1. tetragonal HfSc4N4 (#87): LDA volume 12 Å³/atom
2. tetragonal BeCu2GeS4 (#82): r2SCAN+rVV10 volume 17 Å³/atom